PBEsol run on Bi3SbTe6, sheet finished: ionization potential = 5.24 eV
PBEsol run on HfZrTiSe6, sheet, +2.4% biaxial strain in its plane finished: ionization potential = 5.59 eV
PBE run on WS2, 2D form finished: ionization potential = 5.72 eV
RPBE run on ordered WSe1.5Te0.5, 2D form, +0.8% biaxial strain in its plane (remark: doubtful) finished: ionization potential = 4.65 eV
SCAN run on Bi2Te3, 2D form, +2% biaxial strain in its plane finished: ionization potential = 5.63 eV
PBEsol run on SnSSe, 2D form (remark: doubtful) finished: ionization potential = 6.00 eV
HSE06@PBE run on Bi2Te2O, sheet (remark: doubtful) finished: ionization potential = 5.21 eV
AM05 run on InSe, sheet, +1% biaxial strain in its plane finished: ionization potential = 5.82 eV